Computed values

According to harmonic transition-state theory on optB88-vdW//rev-vdW-DF2, the step from cyclo[CCH(O)CHCHCH]* and O* (initial state) to cyclo[CCCH(O)CHCH]* and OH* (final state) on the Ru(10$\bar{1}$5) facet (remark: the same calculation in rev-vdW-DF2 missed its lab check on barriers) has a log10 of the forward rate constant in site⁻¹ s⁻¹ at 200 °C and unit coverages of -3.0, a log10 of the forward rate constant in site⁻¹ s⁻¹ at 300 °C and unit coverages of -0.2, a log10 of the forward rate constant in site⁻¹ s⁻¹ at 400 °C and unit coverages of 1.7 and a lg(k$_{rev}$/s⁻¹) at 300 °C, site-normalised, unit coverages of 1.5.
At the harmonic transition-state theory on rev-vdW-DF2 level, (CH$_3$)$_3$CN* → CH$_3$C(CH$_2$)(CH$_3$)N* + H* on Mo(321) (remark: this method missed its lab check on barriers) shows a log10 k$_{fwd}$ (s⁻¹) at 200 °C of 5.2, a log10 k$_{fwd}$ (s⁻¹) at 300 °C of 6.4, a log10 k$_{fwd}$ (s⁻¹) at 400 °C of 7.2 and a lg(k$_{rev}$/s⁻¹) at 300 °C, site-normalised, unit coverages of -0.1.
At the harmonic transition-state theory on RPBE//rev-vdW-DF2 level, SiCl$_2$F* dissociation to SiClF* + Cl* on Si-terminated IrSi(011) (cell axes ordered b < a < c) shows a log10 k$_{fwd}$ (s⁻¹) at 200 °C of 12.2, a log10 k$_{fwd}$ (s⁻¹) at 300 °C of 12.3, a log10 k$_{fwd}$ (s⁻¹) at 400 °C of 12.3 and a lg(k$_{rev}$/s⁻¹) at 300 °C, site-normalised, unit coverages of 6.2.
According to harmonic transition-state theory on r2SCAN+rVV10//rev-vdW-DF2, AlCl4(a) → AlCl3(a) + Cl(a) on IrAl(110)-Al/Ir (remark: the same calculation in rev-vdW-DF2 missed its lab check on barriers; an earlier saddle may be higher) has a log10 k$_{fwd}$ (s⁻¹) at 200 °C of 10.2, a log10 k$_{fwd}$ (s⁻¹) at 300 °C of 10.6, a log10 k$_{fwd}$ (s⁻¹) at 400 °C of 10.9 and a lg(k$_{rev}$/s⁻¹) at 300 °C, site-normalised, unit coverages of 5.6.